r2SCAN meta-GGA run on SrZr0.625Hf0.375O3 in Pnma, random alloy finished: mean separation between nearest-neighbor zirconium and oxygen atoms = 2.10 Å, mean separation between nearest-neighbor hafnium and oxygen atoms = 2.09 Å
r2SCAN+rVV10 run on Cd0.5Mn0.5Se in F-43m, chemically disordered alloy finished: mean separation between nearest-neighbor cadmium and selenium atoms = 2.64 Å, mean separation between nearest-neighbor manganese and selenium atoms = 2.53 Å
r2SCAN+U run on LuV0.5Fe0.5O3 in Pnma, chemically disordered alloy finished: mean separation between nearest-neighbor vanadium and oxygen atoms = 2.01 Å, mean separation between nearest-neighbor iron and oxygen atoms = 2.02 Å
r2SCAN meta-GGA run on Ti0.5V1.5GaC in P63/mmc, random alloy finished: mean separation between nearest-neighbor titanium and carbon atoms = 2.09 Å, mean separation between nearest-neighbor vanadium and carbon atoms = 2.02 Å
r2SCAN+rVV10 run on Pt0.762Hf0.238Se2 in P-3m1, chemically disordered alloy finished: mean separation between nearest-neighbor platinum and selenium atoms = 2.52 Å, mean separation between nearest-neighbor hafnium and selenium atoms = 2.67 Å
r2SCAN+rVV10 run on Bi0.467Sb1.533Te3 in R-3m, chemically disordered alloy finished: mean separation between nearest-neighbor bismuth and tellurium atoms = 3.14 Å, mean separation between nearest-neighbor antimony and tellurium atoms = 3.09 Å
r2SCAN meta-GGA run on LuV0.25P0.75O4 in I4_1/amd, chemically disordered alloy finished: mean separation between nearest-neighbor vanadium and oxygen atoms = 1.70 Å, mean separation between nearest-neighbor phosphorus and oxygen atoms = 1.54 Å
r2SCAN meta-GGA run on Y0.5In0.5TaO4 in P2/c, chemically disordered alloy finished: mean separation between nearest-neighbor yttrium and oxygen atoms = 2.27 Å, mean separation between nearest-neighbor indium and oxygen atoms = 2.19 Å